First-principles data

gaseous MoCl5(NiPr2)⁻, doublet, anion of: pentachloro(diisopropylamido)molybdenum; ωB97X-D3(BJ); highest Hirshfeld spin population on one Cl atom 0.07; Hirshfeld spin population on the diisopropylamido ligand -0.19
amorphous InGaZnO₄ surface carrying 6.9 × 10¹⁴ OH/cm², band of the Mo-O stretch of O bonded to Ga and Mo (mixed with the Ga-O stretch of O bonded to Ga and Mo; one mode per cell) at the reacting site after the step O-H* + MoO2Cl2 → O-MoO2Cl* + HCl, 1.2 nm² per periodic cell; rev-vdW-DF2 (remark: one small patch, and a learned potential made the glass; the product may have lower forms); mean length of the stretching bonds 1.843 Å